Compound, Space group, Method, Remark, Result, experimental value
Ta₂ZrTe₆, C2/m, r²SCAN+rVV10, -, nearest neighbours (Ta–Te) 2.78 Å; nearest neighbours (Zr–Te) 2.87 Å, -
Cu2SbTe, P-6m2, r2SCAN, -, permittivity at 633 nm (ε1) -17; permittivity at 633 nm (ε2) 14, -
Cs3KCa2F9, P-3m1, r2SCAN, -, quadrupole coupling size (Ca) 0.093 MHz; highest NQR line (Ca) 0.020 MHz, -
ZrTi3Fe2, P4/mmm, r2SCAN, -, colour CIELAB (L*) 79; colour CIELAB (a*) 2; colour CIELAB (b*) 3; colour CIELAB (C*) 3, -
Y2WO6, P212121, HSE06, -, calculated band gap 4.83 eV, -
Ir₂Mg₄La, P4₂/mnm, r2SCAN, -, interband ε2 (0.5 eV) 72; interband ε2 (0.75 eV) 43; interband ε2 (1 eV) 35; interband ε2 (1.25 eV) 38; interband ε2 (1.5 eV) 29; interband ε2 (2 eV) 20, -
CrNiO₄, C2/m, r²SCAN+U, "Some of its fitted couplings may be false, so none of these values can be relied on", Curie Weiss temperature 27 K, "CrNiO4 (orthorhombic, Cmcm): Curie-Weiss temperature -105 K"
Al₄Pt₂Co, R3̄m, r2SCAN, -, nearest neighbours (Pt–Al) 2.53 Å; nearest neighbours (Co–Al) 2.58 Å, -
Cu₆Ti₂Sc, R3̄m, r2SCAN, "metallic, and in good metals electrons carry most of the heat", bulk over shear modulus 2.65; longitudinal sound speed 5.20 km/s; transverse sound speed 2.60 km/s; mean sound speed 2.92 km/s; Debye temperature 363 K; minimum lattice thermal conductivity 1.0 W/(m K), -
GaPdScY, Amm2, r2SCAN, -, states at the Fermi level 0.58 per eV per atom, -
AuPt₄Ni₅, P4/mmm, r²SCAN with spin–orbit coupling, -, "orbital moments (spins along c, Au) 0.009 μB; orbital moments (spins along a, Au) 0.021 μB", -
Y2Cu2Au, C2/m, r2SCAN, -, absorption of a small sphere in water (400 to 700 nm) 27 μm²/μm³; absorption of a small sphere in water (700 to 1350 nm) 4.8 μm²/μm³, -